First-principles data

| crystal | system | functional | remark | isotropic ¹³C hyperfine coupling a [MHz] | axial ¹³C hyperfine coupling b (A∥ = a + 2b) [MHz] | net spin on the atom (in its Voronoi cell) [electrons] | net s spin on the atom (in its PAW sphere) [electrons] | net p spin on the atom (in its PAW sphere) [electrons] |
|---|---|---|---|---|---|---|---|---|
| 4H-silicon carbide | fluorine substituting for carbon, 4H polytype, charge +2, spin 1/2, on the quasi-cubic site of C, about Cs symmetry, nucleus: C with 4 Si at 1.87 to 1.89 Å, 4.55 Å from the atom with the most spin, mean of 2 alike | HSE06 | this charge is never the stable one | 17.2 | 0.54 | 0.009 | 0.002 | 0.003 |